Computed values

* AlP(110) [F-43m]/CuAlSe2(110) [I-42d] heterojunction: HSE06 valence-band offset (AlP minus CuAlSe2) -0.38 eV
* MgSiAs2(110) [I-42d]/AgAlSe2(110) [I-42d] heterojunction, lattice match 2: r2SCAN+rVV10 (remark: this method missed its lab check) valence-band offset (MgSiAs2 minus AgAlSe2) 0.46 eV, conduction-band offset (MgSiAs2 minus AgAlSe2) 0.13 eV